{"formula": "Tl3OBr", "sg": "Pmma", "xc": "r2SCAN+rVV10, averaged at 300 K", "mean hole mass [mₑ]": 0.40}
{"formula": "Li5BCH2", "sg": "#187", "xc": "r2SCAN", "volume [Å³/atom]": 10.0}
{"formula": "K22Si10O21", "sg": "#1", "xc": "HSE06", "computed least direct gap [eV]": 2.23}
{"formula": "TlNbO3", "sg": "#99", "xc": "r2SCAN", "formation energy [eV/atom]": -2.30}
{"formula": "KLiO", "sg": "#129", "xc": "the Bethe-Salpeter equation (on r2SCAN's bands)", "binding energy of the lowest singlet exciton by the Bethe-Salpeter equation [eV]": 0.710, "height of the first bright exciton above the lowest singlet [meV]": 0.000, "separation of the lowest singlet from the first that isn't dark [meV]": 0.000, "total oscillator strength of the first bright exciton [per nm³]": 2.14, "best-polarised oscillator strength of the first bright exciton [per nm³]": 3.2, "height of the lowest singlet exciton above the lowest triplet [meV]": 87.7}
{"formula": "ordered W0.5Mo0.5B2", "sg": "#187", "xc": "r2SCAN", "volume [Å³/atom]": 9.5}
{"formula": "MgPdH", "sg": "#198", "xc": "r2SCAN", "density [g/cm³]": 6.17, "energy above competing phases [meV/atom]": 33, "cohesive energy [eV/atom]": 3.16, "states at Fermi level [per eV per atom]": 0.11}
{"formula": "A15 Ti3Hg", "xc": "linear response in PBEsol", "electron-phonon coupling λ": 0.29}
{"formula": "ZrAsS", "sg": "#129", "case": "wavelength: 633, thickness: 10", "xc": "PBE, from the optical spectrum", "plasma energy of the free electrons [eV]": 5.07}
{"formula": "Ra2LaSbO6", "sg": "Fm-3m", "xc": "r2SCAN", "bulk modulus [GPa]": 128}
{"formula": "RhSeCl", "sg": "#12", "xc": "r2SCAN+rVV10", "volume [Å³/atom]": 20.7}
{"formula": "SrCu2As2", "sg": "#139", "xc": "r2SCAN", "share of sunlight that a flat surface absorbs [%]": 52, "plasmonic quality −ε1/ε2 at 800 nm": 0.41, "reflectance at 800 nm [%]": 46, "transmittance of daylight through a film 10 nm thick [%]": 48, "contrast of the reflectance between polarisations at 800 nm [points]": 47}
{"formula": "ordered Hg0.5Zn0.5I2", "sg": "#115", "xc": "rev-vdW-DF2", "volume [Å³/atom]": 38.3}
{"formula": "La2Te2S", "sg": "#36", "xc": "r2SCAN+rVV10", "volume [Å³/atom]": 33.2}
{"formula": "PbI2", "sg": "#58", "xc": "r2SCAN+rVV10", "density [g/cm³]": 5.84, "energy above competing phases [meV/atom]": 42, "cohesive energy [eV/atom]": 2.69, "lab value": "PbI2 (P-3m1): cohesive energy = 2.02 eV per atom (heats of formation); PbI2 (hexagonal, layered, P-3m1): density = 6.2 g/cm³"}
{"formula": "Zr8Ti2Sb7", "sg": "Pnnm", "xc": "r2SCAN", "density [g/cm³]": 7.55, "energy above competing phases [meV/atom]": 12, "cohesive energy [eV/atom]": 5.05, "states at Fermi level [per eV per atom]": 0.60}